With RPBE//r2SCAN+rVV10, we obtain for the reaction O(surface) + H2S(g) → S(surface) + H2O(g) on initially bare tetragonal SrTiO3(001), SrO-ended, after replacing 9.9 O per nm² by S (surface area of 1.21 nm² per cell) (remark: not checked against measurements; the slab may be too thin; this coverage is unstable against its neighbours, or a lower structure was missed) a mean reaction energy between zero coverage and this coverage of 0.14 eV and a mean ΔE<sub>rxn</sub> from 7.4 nm⁻² up to this coverage of 0.95 eV. With r2SCAN, we obtain for an In atom (bonded to 5 O; 3.61 Å from the defect) at interstitial H (charge +1; as a hydroxyl; nearest metals In at 2.7 Å, In at 2.7 Å, In at 2.8 Å, Ga at 3.0 Å and Ga at 3.4 Å) in amorphous In-Ga oxide (In:Ga = 1:1) (remark: such values missed their lab check, which had only other elements; a learned potential made the glass) a QCC C_Q for In-115 of 248 MHz and a quadrupolar asymmetry of 0.48. With optB88-vdW//rev-vdW-DF2, we obtain for the loss of one H atom from adsorbed CH<sub>3</sub>CH<sub>2</sub>OH to the Ru(0001) surface, leaving CH<sub>3</sub>CH<sub>2</sub>O* and H*, at a CH<sub>2</sub>CHCH<sub>2</sub> precoverage of 2.9 per nm² (in-plane cell area 1.02 nm²) (remark: the same calculation in rev-vdW-DF2 missed its lab check on clean surfaces' barriers; it binds differently on the clean surface) a transition-state destabilization relative to the clean surface, both energies referenced to the gas (positive = less stable) of -0.15 eV. With HISS, we obtain for an Al vacancy near the interface of pseudomorphic Al0.5Ga0.5N on GaN(0001) (1.0 Å into the Al0.5Ga0.5N from interface 2, the N face, (000-1), of GaN against Al0.5Ga0.5N, at a site bonded to 4 N) (remark: one site in one model; a metastable level in HSE06; a broken-symmetry spin state; the same calculation in HSE06 missed its lab check) a +1/0 trap level above the GaN valence band edge of 1.35 eV. Calculations on In at the coincidence interface of Cu(111) with N-terminated wurtzite AlN(000-1) (one solute atom per 0.72 nm², matched at 13:9 surface cells, rotated by 13.9°, AlN strained by -2.2% and -2.2%) with r2SCAN (remark: this method missed its lab check; an idealized interface, with no sites tried inside the AlN; the cell's two interfaces act on each other across the thin layer; the fracture surfaces are metastable; the conductor would break within itself first; includes a transfer of charge that parted faces wouldn't have) yield a Rice-Wang change in work of separation per solute atom, solute on the AlN fracture surface (negative if embrittling) of -1.82 eV and an areal change in work of separation caused by the solute (negative if embrittling), solute on the AlN fracture surface of -0.41 J/m^2. With binary-encounter-Bethe (BEB) theory on G0W0 levels//ωB97X-D3(BJ), we obtain for gaseous GeF2Br (name: bromodifluorogermyl radical) (remark: not checked against measurements) an electron-impact TICS at 12 eV of 0.111 Å², an electron-impact TICS at 15 eV of 0.977 Å², an electron-impact TICS at 20 eV of 2.89 Å², an electron-impact TICS at 30 eV of 5.77 Å², an electron-impact TICS at 50 eV of 8.26 Å² and an electron-impact TICS at 70 eV of 8.92 Å². Calculations on Ga incorporated on the Si sublattice paired with antisite Si on the C sublattice in 4H-SiC (4H polytype, charge 0, spin 1/2, on the hexagonal site of Si and the quasi-cubic site of C, about Cs symmetry, nucleus: Si with 3 C at 1.87 to 1.88 Å and 1 Si at 2.15 Å, 2.15 Å from the atom with the most spin, mean of 2 alike) with PBEsol on HSE06 geometries (remark: a mean over unlike nuclei or directions; the isotropic part lacks core polarization) yield a ²⁹Si isotropic hyperfine coupling constant of 4.50 MHz and an axial spin-dipolar term b of the ²⁹Si A-tensor (A∥ = a<sub>iso</sub> + 2b) of -2.80 MHz. Calculations on cyclo[CCH<sub>2</sub>CHCHCCHCHCH]* + O* → cyclo[CCHCHCHCCHCHCH]* + OH* on Rh(100) with harmonic transition-state theory on rev-vdW-DF2 (remark: this method missed its lab check on barriers) yield a lg(k<sub>f</sub>/s⁻¹) at 200 °C, site-normalised, unit coverages of 4.1, a lg(k<sub>f</sub>/s⁻¹) at 300 °C, site-normalised, unit coverages of 5.7, a lg(k<sub>f</sub>/s⁻¹) at 400 °C, site-normalised, unit coverages of 6.8 and a log10 of the reverse rate constant in s⁻¹ at 300 °C, per site at unit coverages of 4.3. With optB86b-vdW, we obtain for a bilayer of HfSSe (Se-Hf-S from the bottom) on HfS2 midway between AbC AcB and AbC BaC stacking (sites lettered from the bottom, anions in capitals, strained to a common lattice) (remark: not checked against measurements) an electrostatic potential of the top vacuum region relative to the bottom one of 0.9 mV. Calculations on a regular Si-O bond near the interface of SiO<sub>2</sub> on the polar faces of 4H-SiC (model 3) (0.2 Å into the amorphous SiO2 from interface 1, the Si face, (0001), of 4H-SiC against SiO2, total charge 0, reaction: Si-O + HF → Si-F + H-O) with r2SCAN+rVV10 + transition-state theory with a kT/h prefactor (remark: one path at one site in one model; not checked against measurements) yield a log10 of the forward rate constant (s⁻¹) from the ZPE-corrected barrier at 125 °C of 3.4, a log10 of the forward rate constant (s⁻¹) from the ZPE-corrected barrier at 400 °C of 7.5, a decadic logarithm of the ZPVE-corrected rate constant of the reverse reaction in s⁻¹ at 125 °C of -6.8 and a decadic logarithm of the ZPVE-corrected rate constant of the reverse reaction in s⁻¹ at 400 °C of 1.5. With r2SCAN+rVV10, we obtain for Pt_6 cluster on 1L-MoTe<sub>2</sub> (most stable three-dimensional or standing geometry) (remark: the program warned about an electronic state) a closest Pt···Pt contact within the cluster of 2.50 Å, a shortest bond length to surface Te of 2.50 Å, a net Bader charge of the cluster of -1.35 e, a net Hirshfeld spin moment of the cluster of 0.1 μ_B and an E<sub>adh</sub> (vs. isolated cluster at its as-adsorbed geometry, positive if bound) of 6.94 eV. Calculations on the 36 In atoms in amorphous mixed oxide of indium, gallium and zinc in the atomic proportions 2:1:1 (pristine, quenched model 8) with r2SCAN with semicore states (remark: such values missed their lab check, which had only other elements; a learned potential made the glass) yield a mean abs(C_Q) of In-115 over all sites of 198 MHz, a magnitude of the ¹¹⁵In quadrupole coupling constant C_Q averaged over the 8 atoms with 5 O nearest neighbors of 204 MHz and a magnitude of the ¹¹⁵In quadrupole coupling constant C_Q averaged over the 25 atoms with 6 O nearest neighbors of 194 MHz. With r2SCAN, we obtain for a Zn atom (neighbours O at 1.97, 1.99 and 2.00 Å; H at 1.58 Å; nearest metal Zn at 2.91 Å; 1.58 Å from the defect) at an O vacancy holding one H (charge -1; as H on metal; the missing O was bonded to 1 In, 1 Ga and 2 Zn; nearest metals In at 1.7 Å, Zn at 2.1 Å, Zn at 2.2 Å, Ga at 2.6 Å and Ga at 3.5 Å) in amorphous mixed oxide of indium, gallium and zinc in the atomic proportions 1:1:2 (remark: not checked against measurements; a learned potential made the glass; metals trap two of the electrons, and in HSE06 such forms are almost never as stable as charge +1; without the cell's charged background, about 0.2 eV higher per unit of positive charge; with the core hole its sign may differ) an initial-state contribution to the Zn 1s binding energy shift from the average over Zn atoms in the defect-free film of 0.85 eV and an initial-state contribution to the Zn 1s binding energy shift, referenced to the same atom with no defect present of 0.64 eV. Calculations on the surface reaction AlH(CH<sub>3</sub>)<sub>2</sub>(ads) → Al(CH<sub>3</sub>)<sub>2</sub>(ads) + H(ads) on Al/Sc-terminated Al<sub>3</sub>Sc(111) initially covered with 5.2 I adatoms per nm² (in-plane cell area 1.16 nm²) with harmonic transition-state theory on r2SCAN+rVV10//rev-vdW-DF2 (remark: the same calculation in rev-vdW-DF2 missed its lab check on clean surfaces' barriers; the layer rearranges into a higher form than its reference, and a lower one may exist) yield a log10 of the reverse rate constant in s⁻¹ at 300 °C, per site at unit coverages of 9.2. Calculations on interstitial H near the interface of Al2SiO5 on GaN(0001) (2.8 Å into the amorphous Al2SiO5 from interface 2, the N face, (000-1), of GaN against Al2SiO5, bonded to 1 O at charge +1, bonded to 1 Al at charge -1) with HSE06 (remark: one site in one model; one charge is only metastable; this method missed its lab check; includes rebonding) yield a mass-weighted distortion ΔQ (+1/0) of 13.9 amu^½ Å. Calculations on Au on Si's site next to interstitial Mn in diamond cubic Si [Fd-3m] (charge 0, spin 2, about Cs symmetry) with HSE06 (remark: sensitive to the k-mesh) yield a net spin magnetization summed over all Au sites of -0.12 electrons, a net spin magnetization summed over all Mn sites of 4.13 electrons and a net spin magnetization summed over all Si sites of -0.01 electrons. Calculations on vacancy-mediated La diffusion in Ni<sub>2</sub>Al<sub>3</sub> [No. 164] (substitutional on the Ni site, paired with a Ni vacancy, chemical potentials limited by the elemental phases or spontaneous vacancy formation, competing compounds neglected) with RPBE on r2SCAN geometries (remark: the same calculation in r2SCAN missed its lab check; an upper bound; diffusion in real samples may be far faster) yield an activation energy of diffusion with equilibrium vacancies, Ni-rich of 3.72 eV and an activation energy of diffusion with equilibrium vacancies, Al-rich of 2.23 eV. Calculations on Mg incorporated on the Hf sublattice paired with Sc incorporated on the Hf sublattice in ferroelectric orthorhombic HfO<sub>2</sub> (charge 0, spin 1/2, about C1 symmetry, nucleus: O with 2 Hf at 2.12 to 2.16 Å and 1 Mg at 2.43 Å, with the most spin) with PBEsol on HSE06 geometries (remark: a lower, rearranged state exists; the electron may be partly the host's own) yield an a<sub>iso</sub>(¹⁷O) of -22.4 MHz, an anisotropic ¹⁷O hyperfine coupling constant b (A∥ = a + 2b) of -86.9 MHz, a C<sub>Q</sub>(¹⁷O) of -9.35 MHz and an integrated spin magnetization in the atom's Voronoi volume of 0.582 electrons. Calculations on gaseous AsMe2(NHtBu) (name: (tert-butylamino)dimethylarsine) with ωB97X-D3(BJ) yield a shortest central atom–ligand distance d(As–C) of 1.950 Å, a maximum centre-to-ligand As–C distance of 1.962 Å, a r(As-N) of 1.851 Å, a C–As–C interatomic angle of 96 degrees, a C-As-N bond angle (min.) of 96 degrees and a largest ∠C–As–N of 101 degrees. With rev-vdW-DF2, we obtain for the band of the C-H stretch of CH3 bonded to N (the 2nd highest in wavenumber of 6 such; 2 modes per cell) at the reacting site after the step Hf(NMe2)4 → Hf(NMe2)3* + NMe2* on bare AlN(10-10) surface with no adsorbates (in-plane cell area of 0.9 nm²) (remark: the product may have lower forms) a mean bond distance of the stretching bonds of 1.095 Å. With RPBE ΔSCF on r2SCAN+rVV10 geometries, we obtain for a Cl atom (in ClH2Si; bonded to Si, and to Pt of the surface) of the adsorbed product of the step SiH2Cl2 → SiH2Cl* + Cl* on adsorbate-free Pt (111) facet (0.94 nm⁻² coverage) (remark: its lab check passed, but had no case like this; the program warned about the relaxation's electronic state; the product may have lower forms) a Cl 2p3/2 BE (vs. E<sub>F</sub>, one-point calibration to experiment) of 198.69 eV. With CCSD(T)//ωB97X-D3(BJ), we obtain for the gas-phase conversion of RhCl3 to RhBrCl2 via protonolysis by HBr with release of HCl (remark: the same calculation in ωB97M-V missed its lab check on transition metals' reaction enthalpies; a ground state's spin is unsure) a ΔH of reaction at 298 K of -28.6 kJ mol⁻¹. With RPBE, we obtain for Co replacing Sc at the coincidence interface between Al<sub>3</sub>Sc(111) and Ru(0001) (0.87 nm² of interface per solute atom, supercell with 3:13 surface cells, rotation angle 16.1°, in-plane strains in Ru of 2.7% and 2.7%) (remark: not checked against measurements; an idealized interface, with no sites tried inside the Ru) a solute binding energy at the most stable site relative to a substitutional site in bulk Al<sub>3</sub>Sc, negative if bound of -1.27 eV. With PBEsol on r2SCAN geometries, we obtain for a single Ag impurity atom in a borosilicate glass of composition four B to 15 Si (charge state 0, averaged over cells) (remark: not checked against measurements; the glass is a bond-switching model) an E<sub>m</sub> (10 Å, from lowest-energy site) of 0.28 eV.